Calculated properties

SnAgBaNaSe₄ (No. 82) by PBEsol+D3(BJ)+SOC -> lowest optical phonon at the zone centre (negative if imaginary) 30.13 cm⁻¹
SiGe (No. 146), Co at the Si position (CoSi) (site 3 of 4), site fraction 1/24 by TASK -> net spin moment of the cell 1 μB, largest spin moment on one atom 1.322 μB
AuPd₁₄Mn (No. 123), Cd at the Pd position (CdPd) (site 3 of 5), site fraction 1/28 by HSE12s (remark: doubtful) -> net spin moment of the cell 17.61 μB
FeB-type TiSi (No. 62) by PBEsol -> density of states within about 0.4 eV of the Fermi level 0.399 states/eV per atom
D022 VAl3 (I4/mmm) by PBEsol -> lattice constant a 3.739 Å, lattice constant c 8.249 Å; vs experimental value: a = 3.78, c = 8.33 Å (D0_22)
TiCuNaS₃ (No. 62), Ni at the Cu position (NiCu), site fraction 1/8 by r2SCAN+rVV10 -> theoretical gap between filled and empty levels 0.175 eV
Ba2MgAl2As4 (C2/m), neutral Al vacancy, 36-atom cell by HSE06 -> theoretical widest gap near the Fermi level 1.150 eV, theoretical gap between filled and empty levels 0.000 eV
V₂CaO₅ (No. 11), Ir at the Ca position (Ir(Ca)), site fraction 1/4 by OFR2 -> net spin moment of the cell 1 μB, largest spin moment on one atom 0.962 μB